DFT results

With PET-OMAD-S (machine-learned potential), we obtain for CuSn₄ in Ccce (remark: without LO-TO splitting) an ω_max(Γ) of 159 cm-1.
With r2SCAN+SOC, we obtain for ZnSiSb2 in R3m a mean density of states in a window of roughly ±0.2 eV centred on EF of 0.180 states/eV per atom and an average Fermi velocity of 4.341 10⁵ m/s.